First-principles data

wurtzite gallium mononitride, boron–beryllium complex (B_Ga–Beᵢ), charge +1, spin 1/2, about Cs symmetry, nucleus: Ga with 4 N at 1.94 to 2.04 Å, 3.29 Å from the atom with the most spin by r2SCAN on HSE06 geometries (remark: this charge is never the stable one; the isotropic part lacks core polarization; in a test radical the isotropic part was over 25% off the all-electron value) → isotropic hf interaction constant a of ⁶⁹Ga 368 MHz, axial hyperfine coupling constant b of ⁶⁹Ga (with A∥ = a + 2b) 10.9 MHz